Calculated properties

Compound & Symmetry & System & Method & Remark & Result \\
\hline
Zr$_{6}$Zn$_{5}$In(001) surface & Immm, No. 71 & 13.1-Å-thick slab & r2SCAN+SOC & - & WF 4.0 eV \\
Y$_{8}$ZnP$_{3}$Te$_{4}$ & R-3m, No. 166 & neutral P interstitial (P$_{\mathrm{i}}$), 32-atom supercell & GGA-PBEsol & - & density of states N(E) averaged over approximately E$_{F}$ ± 0.4 eV 0.415 states/eV per atom \\
Cs$_{2}$SiH$_{2}$F$_{4}$(010) surface & C2/m, No. 12 & 11.8-Å-thick slab & r²SCAN & - & surface formation energy 0.4 J/m2 \\
Ca$_{2}$MgCo$_{2}$ & C2/m, No. 12 & - & r²SCAN & doubtful: it relaxed to a cell whose proportions differ from the given one's by over 8% & compression modulus 46 GPa \\
Au$_{5}$Zn$_{4}$Ge(101) surface & P4/mmm, No. 123 & 9.4-Å-thick slab & HSE & - & density of states N(E) averaged over approximately E$_{F}$ ± 0.2 eV 0.310 states/eV per atom \\
BaSr3S4 & P4/mmm & - & r2SCAN+D3(BJ) & - & electron band mass 0.44 m_0 \\
MgFeAlO$_{4}$ & Imma, No. 74 & neutral Mg monovacancy (VMg), 28-atom supercell & TASK & - & computed largest gap near E$_{F}$ 1.851 eV; computed occupied-unoccupied gap 0.090 eV \\
K2BF6 & Cm & (010) surface, 5.2 Å film & r2SCAN+rVV10 & - & density of states N(E) averaged over approximately E$_{F}$ ± 0.2 eV 0.619 states/eV per atom \\